At the r2SCANh level, PdSb$_{32}$O$_{47}$ (space group P1, triclinic) shows a computed band gap including spin-orbit coupling of 2.37 eV, a mass per unit volume of 5.70 g/cm^3 and an E$_{compound}$ − E$_{competing}$ phases of 35 meV/atom. According to r²SCAN, MgRuGa2 (space group P21/c) has a mass per unit volume of 6.68 g/cm^3, an E$_{compound}$ − E$_{competing}$ phases of -25 meV/atom, a cohesion energy of 3.79 eV atom⁻¹ and a N(E$_{F}$) of 0.27 per eV per atom. According to HSE06, Cs2MgSiTe4 (space group I-42m, tetragonal) has a computed electronic band gap of 2.24 eV. At the HSE06 level, Ba$_{5}$Sn$_{2}$O$_{9}$ (space group C2, monoclinic) shows a computed direct band gap of 4.31 eV. At the r2SCAN+rVV10 level, LiMg$_{3}$IrPtGa$_{2}$ (space group P$\bar{3}$m1, trigonal) shows a bulk modulus B$_{0}$ of 88 GPa. According to r²SCAN, the Sc$_{8}$C$_{5}$(20$\bar{1}$) surface (space group C2/m, monoclinic) has a WF of 3.97 eV. According to PBEsol, the (100) surface of Pd5Au4Al (space group Cmmm) has an E$_{surf}$ of 1.55 J/m2. According to a learned potential (on structures that it relaxed and DFT didn't), BaLa2O4 (space group Cmcm) (ion: Cu, by: interstitial, directions: 1) has a MLIP migration barrier of interstitial Cu along the lowest-energy path of 2.24 eV. At the r2SCAN+rVV10 level, MgSb$_{6}$ (space group C2/m, monoclinic) shows a magnetization M of 0.00 Bohr magnetons per atom. According to r2SCAN+U, BeTi$_{16}$V$_{7}$O$_{40}$ (space group P1, triclinic) has a G-modulus of 84 GPa and a modulus of elasticity of 218 GPa. At the r2SCAN+rVV10 level, MoB$_{6}$O$_{12}$ (space group R$\bar{3}$, rhombohedral) shows a formation energy from the elements of -2.39 eV atom⁻¹. At the r2SCAN+D4 level, the Ra$_{2}$N(01$\bar{1}$1) surface (space group P$\bar{3}$m1, trigonal) shows an E$_{surf}$ of 0.26 J/m2. According to HSE06, LiAlSi$_{2}$As$_{4}$ (space group Pc, monoclinic) has a computed electronic band gap of 1.75 eV. At the r²SCAN level, the Zr$_{2}$Fe$_{3}$Pd(11$\bar{2}$0) surface (space group R$\bar{3}$m, rhombohedral) shows an E$_{surf}$ of 2.21 J/m2. According to r²SCAN, Ru$_{3}$IrSi$_{4}$ (space group Im$\bar{3}$m, cubic) has a magnetization M of 0.00 Bohr magnetons per atom. At the r²SCAN level, interstitial C in Y2Pd5Si2 (space group P4/mmm) shows an E$_{bind}$ (single C interstitial) of -1.42 eV, a ΔV on adding one C atom of 13.9 Å3 and a net spin moment change of the simulation cell after inserting one carbon atom of 0.00 Bohr magnetons. According to HSE06, ZnSO$_{4}$ (space group Cmcm, orthorhombic) (remark: or more) has a HSE06 minimum direct CB1–CB2 splitting near the CBM of 3 eV. According to HSE06, YTh$_{2}$GeSi$_{4}$ (space group Amm2, orthorhombic) has a volume per atom of 21.4 Å3/atom. According to r²SCAN, Sc$_{2}$Co$_{6}$B (space group I4/mmm, tetragonal) has a volume per atom of 11.8 Å3/atom. According to r2SCAN+rVV10, Cs$_{3}$Ga$_{2}$AlTe$_{6}$ (space group I$\bar{4}$m2, tetragonal) has a bulk modulus B$_{0}$ of 29 GPa. According to r2SCAN, against HSE06's band edges, an interstitial hydrogen atom in Cu$_{2}$MgGeSe$_{4}$ (space group I$\bar{4}$, tetragonal) has an E$_{f}$(H_i⁺, E$_{F}$ = E$_{VBM}$) of 1.00 eV. At the r2SCAN+rVV10 level, GdIn$_{7}$TeSe$_{19}$ (space group P2$_{1}$, monoclinic) shows a G-modulus of 7 GPa and a modulus of elasticity of 19 GPa. At the r2SCAN+rVV10 level, B$_{4}$ON$_{3}$F (space group Pnma, orthorhombic) shows a G-modulus of 38 GPa and a modulus of elasticity of 96 GPa. According to r2SCAN+rVV10, K8Mg7RuF24 (space group Pm-3m) has a formation energy from the elements of -3.45 eV atom⁻¹. According to r2SCAN+rVV10, ZnNiP$_{2}$S$_{6}$ (space group Cc, monoclinic) has a volume per atom of 19.1 Å3/atom. At the HSE06 level, NbVO$_{5}$ (space group Pmn2$_{1}$, orthorhombic) shows a computed electronic band gap of 3.21 eV. At the r²SCAN level, LiPrCo$_{26}$Ni$_{14}$Al$_{4}$B$_{12}$ (space group R3m, rhombohedral) shows a N(E$_{F}$) of 0.63 per eV per atom. At the r2SCAN+rVV10 level, CuBTe2 (space group I-42d) shows a mass per unit volume of 6.40 g/cm^3 and a cohesion energy of 3.76 eV atom⁻¹. At the HSE06 level, MgIn$_{2}$(P$_{2}$S$_{6}$)$_{2}$ (space group P2, monoclinic) shows a computed electronic band gap of 2.79 eV. At the r²SCAN level, the Li$_{2}$Zr$_{3}$N$_{4}$(0001) surface (space group P$\bar{3}$m1, trigonal) shows a WF of 2.49 eV. At the r²SCAN level, the AlHfF$_{7}$(010) surface (space group P2$_{1}$/c, monoclinic) shows an E$_{surf}$ of 0.86 J/m2. At the band alignment in G0W0 (on r2SCAN's bands) level, the PbO$_{2}$(0001) surface (space group P$\bar{3}$m1, trigonal) shows an ionisation potential of the most stable crystal face from one-shot GW of 8.79 eV and an electron affinity χ at the G_0W_0 level of 7.51 eV.